transition-state theory on optB88-vdW//r2SCAN+rVV10 (no better than guessing on published processes) gives the initial uptake of bis(cyclopentadienyl)dimethylhafnium after the inhibitor (dimethylamino)trimethylsilane (100 Pa; a layer with a one-molecule gap in each cell wherever it stays) on W(110) (bare) against a-Si3N4 terminated by NH2 at 4.3 per nm² and NH at 4.3 per nm² (precursor at 10 Pa) (remark: r2SCAN+rVV10 missed its lab check on sticking probabilities; first steps on ideal surfaces, not a film's selectivity; one patch of a glass that a learned potential made; the limits are for a further step that takes 1 s or no time; the slab has a lower form; this approach missed its lab check on selectivity; uptake on W(110) may be too high) a lower bound on the base-10 logarithm of the uptake rate on W(110) relative to Si3N4 at 250 °C of 3.9, a lower bound on the base-10 logarithm of the uptake rate on W(110) relative to Si3N4 at 350 °C of 1.1, an upper limit of log10 of the uptake rate on W(110) over that on Si3N4 at 250 °C of 7.0 and an upper limit of log10 of the uptake rate on W(110) over that on Si3N4 at 350 °C of 7.0.